Calculated properties

A (001) slab of tetragonal La5Zn2Sn in I4/mcm (top layer Sn, then 2 La) was studied in r2SCAN, where its E_vac − EF equals 4.13 eV.